DFT results

B2 MnPd (Pm-3m) by DFT (PBEsol) (remark: not the ground state) => theoretical band gap 0.00 eV; vs experimental value: MnPd (P4/mmm): band gap 0 eV (metallic, no gap)
PtFe<sub>5</sub> (Cmmm, #65) by HSE06 hybrid DFT => net moment 2.62 μB/atom
La3PSeS (C2) by vdW-DF-C09 => density of states within about 0.4 eV of the Fermi level 0.467 states/eV per atom
Ga<sub>2</sub>AgCuSe<sub>2</sub>Te<sub>2</sub> (P1, #1), cell parameters taken from CuAgAl<sub>2</sub>Se<sub>2</sub>Te<sub>2</sub> by DFT (PBEsol) => lowest optical phonon at the zone centre (negative if imaginary) 42.07 cm⁻¹
BeMg<sub>2</sub>P<sub>2</sub> (P3m1, #156) by WC (remark: doubtful: the result may owe much to the strain of another method's geometry) => theoretical band gap 0.78 eV
Ru4PtAl5 (P4/mmm) by DFT-LDA => volume 13.1 Å³/atom
Sr2MnSnO6 (I4/m), +2.4% biaxial strain in the (001) plane by DFT (PBEsol) (remark: without LO-TO splitting) => top optical phonon 744 cm-1
Mo<sub>2</sub>HfN (Cmmm, #65) by PET-OMat-S (machine-learned potential) (remark: without LO-TO splitting) => top optical phonon 550 cm-1